At the mBEEF level, HgBa$_2$SOBr$_2$ (space group Cm) (remark: doubtful: the cell and its end members may not have kept one structure) shows an energy of mixing from Ba2HgO2Br2 and Ba2HgS2Br2 in the C2/m structure of 42.19 meV/atom.